DFT results

* Si₂Ge₃C (P3m1): DFT-PBEsol near-Fermi-level density of states (DOS, window half-width ≈ 0.2 eV) 0.151 states/eV per atom, G_H 46.90 GPa, Young's modulus (Voigt–Reuss–Hill average) 119.8 GPa, stiffness matrix element C11 134.2 GPa, stiffness matrix element C12 57.84 GPa, stiffness matrix element C13 53.75 GPa
* Cu2Ge (P-62m): TM (remark: doubtful: it includes the strain energy of another functional's geometry) formation enthalpy 0.1 eV/atom
* Sn₂Hg₂Se₃Te (R3m): DFT-r2SCAN calculated VBM–CBM gap 0.0 eV
* Fe₅Pt₄Ni (Pmmm): DFT-PBEsol lattice parameter a 2.663 Å, b-axis length 3.676 Å, c-axis lattice parameter 13.23 Å, mass per unit volume 14.34 g/cc, average nearest-neighbor distance 2.564 Å, shortest Ni–X distance (X in the first shell) 2.540 Å
* Sr₂TaZrO₆ (R-3): WC (remark: doubtful: it includes the strain energy of another functional's geometry) formation enthalpy -3.2 eV/atom
* Mg₅Zr₄ (I4/mmm), (110) plane strained biaxially by -1%: DFT-r2SCAN near-Fermi-level density of states (DOS, window half-width ≈ 0.2 eV) 0.617 states/eV per atom, energy relative to the unstrained structure 1.424 meV atom⁻¹, average of the two in-plane principal stresses (tension taken as positive) -0.955 GPa
* CaCdNb₄O₁₂ (C2/m), -1.5% uniaxial strain parallel to [010]: DFT-r2SCAN energy relative to the unstrained structure 1.734 meV atom⁻¹, σ (uniaxial, tension positive) -2.729 GPa
* GdNiSn₄Ge₂ (R-3m): DFT-PBEsol net magnetization 0.9 μB per atom